First-principles data

Formula	Symmetry	Theory	Remark	Result
TlAsTe₂	R3m, no. 160	r²SCAN+SOC	doubtful: the gap is so narrow that the bands may be inverted	hole mass (harmonic mean over directions) 0.221 m_e
ordered Si₀.₅Ge₀.₅BiSe₃	P31m, no. 157	rVV10	-	hole mass (harmonic mean over directions) 0.277 m_e; shear modulus (Hill average) 13.05 GPa; Young's modulus (Hill average) 33.96 GPa; highest zone-centre vibration of the computed cell 411.6 cm⁻¹; energy of mixing from SiBiSe3 and GeBiSe3 in the P-31m structure -0.562 meV/atom; Poisson's ratio (Hill average) 0.301
Rb₂PdH₂	I4/mmm, no. 139	DFT (LDA)	-	hole mass (harmonic mean over directions) 2.167 m_e
RbAg₂YCl₆	R-3, no. 148	DFT (PBEsol)	doubtful	hole mass (harmonic mean over directions) 3.173 m_e
ordered ScBr₂I₀.₅Cl₀.₅	Cm, no. 8	vdW-DF2	-	hole mass (harmonic mean over directions) 1.312 m_e; highest zone-centre vibration of the computed cell 283.3 cm⁻¹; energy of mixing from ScBr2I and ScBr2Cl in the C2/m structure 2.993 meV/atom
ordered In₀.₁₂₅Ga₀.₃₇₅Al₀.₅Sb	R3m, no. 160	MVS	-	hole mass (harmonic mean over directions) 0.289 m_e
K₃In₂Cl₅	I4/mmm, no. 139	TPSS	-	hole mass (harmonic mean over directions) 0.506 m_e
MnPd₂O₆	P-31m, no. 162	optB86b-vdW+U	-	hole mass (harmonic mean over directions) 2.867 m_e; largest spin moment on one atom 3.251 μB
ordered AgNa₀.₅Li₀.₅ZnSe₂	C222, no. 21	DFT (PBEsol)	-	hole mass (harmonic mean over directions) 0.725 m_e
Cs2RbKH4	Cmmm	OFR2	doubtful	hole mass (harmonic mean over directions) 0.748 m_e
LiAgSc₂Te₄	I-4, no. 82	DFT (r2SCAN)	doubtful	hole mass (harmonic mean over directions) 2.200 m_e
Be₃Cd₂Zn₂Te₇	R3m, no. 160	HLE16	-	hole mass (harmonic mean over directions) 0.552 m_e
SrPbHgO₂ICl	Cm, no. 8	mBJ	doubtful	hole mass (harmonic mean over directions) 1.173 m_e
LiIn₂SbTe₂	I-4m2, no. 119	DFT (r2SCAN)	-	hole mass (harmonic mean over directions) 0.233 m_e
LuAgSe2	P2/m	DFT (PBEsol)	-	hole mass (harmonic mean over directions) 0.271 m_e; shear modulus (Hill average) 20.82 GPa; Young's modulus (Hill average) 55.38 GPa; Poisson's ratio (Hill average) 0.330; longitudinal speed of sound in a polycrystal 3.305 km/s
GaSiO3	P-31m	DFT (r2SCAN)	doubtful	hole mass (harmonic mean over directions) 1.117 m_e
Ba₄SbTe₂Br	I4/mmm, no. 139	vdW-DF-cx	-	hole mass (harmonic mean over directions) 0.363 m_e
ordered Sc₀.₅In₀.₅N	I4₁/amd, no. 141	DFT (r2SCAN)	-	hole mass (harmonic mean over directions) 0.565 m_e
KAgTl₂O₂	Cm, no. 8	EV93	-	hole mass (harmonic mean over directions) 1.192 m_e
LiSr2O6I	R-3	rMGGAC	doubtful	hole mass (harmonic mean over directions) 2.019 m_e
Cd₂Be₅Te₇	R3m, no. 160	DFT (r2SCAN)	-	hole mass (harmonic mean over directions) 0.411 m_e
PbGeO₄	I4₁md, no. 109	SCAN+rVV10	doubtful: the gap is so narrow that the bands may be inverted	hole mass (harmonic mean over directions) 1.500 m_e
SrMgSF2	P4mm	AM05	doubtful	hole mass (harmonic mean over directions) 0.838 m_e
CaS₃	Aea2, no. 41	BEEF-vdW	-	hole mass (harmonic mean over directions) 0.815 m_e; highest zone-centre vibration of the computed cell 468.9 cm⁻¹